Computed values

amorphous SiBCN with 8% H and one added In atom, +3 charge state, Fermi level at the middle of the gap, averaged over supercells using the most stable site in each | r2SCAN+rVV10 on r2SCAN geometries (remark: not checked against measurements; the glass is a bond-switching model; the guest binds to a flaw of the glass in some cells; the glass settled further in some cells) | insertion energy relative to bulk In: 2.33 eV | solution energy relative to a free In atom: -0.32 eV
a-HfSiO$_4$, one N2 molecule, guest in the most stable position of one cell, its centre 2.97 Å from the nearest atom of the empty glass, nearest guest–host pair N–O at 2.84 Å | PBE0-D3(BJ) on r2SCAN+rVV10 geometries (remark: not checked against measurements; a learned potential made the glass) | solution energy E$_{sol}$ (gas-phase reference, negative = bound): -0.31 eV
an extra Cu atom in amorphous LaAlO3, charge +1, Fermi level at mid-gap, mean over cells' lowest sites | r2SCAN+rVV10 on r2SCAN geometries (remark: not checked against measurements; a learned potential made the glass) | insertion energy relative to bulk Cu: 0.87 eV | solution energy relative to a free Cu atom: -3.27 eV
amorphous SiBCN with 8% H and one added Ru atom, charge state 0, averaged over the lowest-energy site in each cell | PBEsol on r2SCAN geometries (remark: not checked against measurements; the glass is a bond-switching model; the guest binds to a flaw of the glass in some cells; the glass settled further in some cells) | insertion energy relative to bulk Ru: 0.76 eV | solution energy relative to a free Ru atom: -7.00 eV
one extra Sb atom in organosilicate glass (SiCOH) with a 1:1 methyl:Si ratio, +1 charge state, Fermi level at the middle of the gap, averaged over supercells using the most stable site in each | r2SCAN+rVV10 on r2SCAN geometries (remark: not checked against measurements; the glass is a bond-switching model) | insertion energy relative to bulk Sb: 2.89 eV | solution energy relative to a free Sb atom: 0.10 eV
Mo interstitial in a-TiO$_2$, +5 charge state, Fermi level at the middle of the gap, averaged over supercells using the most stable site in each | r2SCAN+rVV10 on r2SCAN geometries (remark: not checked against measurements; a learned potential made the glass) | insertion energy relative to bulk Mo: -4.70 eV | solution energy relative to a free Mo atom: -10.69 eV
nickel monoaluminide (NiAl) [Pm-3m, #221], tin incorporated on the nickel sublattice, chemical-potential range limited by precipitation of the pure elements or by vacancies forming spontaneously, without other compounds as competing phases | optB86b-vdW on r2SCAN geometries (remark: not checked against measurements) | solution energy of Sn under Ni-rich conditions, relative to bulk Sn: 3.54 eV | solution energy of Sn under Al-rich conditions, relative to bulk Sn: 2.48 eV
copper dialuminide (CuAl$_2$) [I4/mcm, #140], B at a vacancy trap on the Al sublattice, B coordinated by 4 Al and 4 Cu, vacancy formation energy included, B from B$_2$H$_6$ releasing H$_2$, removed Al referenced to elemental Al | r2SCAN (remark: not checked against measurements) | E$_{sol}$ (no ZPE): 2.04 eV | solution energy E$_{sol}$ including zero-point energy: 1.67 eV
titanium trialuminide (TiAl$_3$) [I4/mmm, #139], silicon incorporated on the aluminum sublattice, most stable of the symmetry-inequivalent sites | r2SCAN (remark: not checked against measurements) | heat of solution of silicon (references: bulk Si and bulk Al): -0.15 eV
Al3Sc [Pm-3m], Mo on Sc's site | PBEsol on r2SCAN geometries (remark: not checked against measurements) | heat of solution of molybdenum (references: bulk Mo and bulk Sc): 1.68 eV
an extra Mo atom in amorphous silicon oxycarbide with 9% C and no H, charge +3, Fermi level at mid-gap, mean over cells' lowest sites | r2SCAN+rVV10 on r2SCAN geometries (remark: not checked against measurements; the glass is a bond-switching model) | insertion energy relative to bulk Mo: 7.67 eV | solution energy relative to a free Mo atom: 1.68 eV
W2C [P-31m], Ni on C's site, the lowest of the inequivalent sites | r2SCAN (remark: not checked against measurements) | E$_{sol}$(Ni), μ_Ni = E$_{bulk}$(Ni), μ$_C$ = E(diamond): 3.52 eV
trinickel aluminide (Ni$_3$Al) [Pm-3m, #221], fluorine at an interstitial site, energetically preferred site, F with 1 Al and 3 Ni neighbors, referenced to F$_2$ gas | RPBE on rescaled r2SCAN geometries (remark: not checked against measurements; run without spin, though r2SCAN would give the crystal moments) | E$_{sol}$ (no ZPE): 1.07 eV | ZPE-corrected solution energy (ZPE from r2SCAN): 1.12 eV
an extra Cu atom in amorphous TeO2, charge 0, mean over cells' lowest sites | r2SCAN (remark: not checked against measurements; a learned potential made the glass) | insertion energy relative to bulk Cu: 0.93 eV | solution energy relative to a free Cu atom: -2.97 eV
Sb interstitial in a-Si$_3$N$_4$, -1 charge state, Fermi level at the middle of the gap, averaged over supercells using the most stable site in each | DD-PBE0 on r2SCAN geometries (remark: not checked against measurements; a learned potential made the glass; the guest binds to a flaw of the glass in some cells) | solution energy relative to a free Sb atom: 1.33 eV
ditantalum nitride (Ta$_2$N) [P-31m, #162], silicon incorporated on the tantalum sublattice | PBEsol on r2SCAN geometries (remark: not checked against measurements) | heat of solution of silicon (references: bulk Si and bulk Ta): 2.78 eV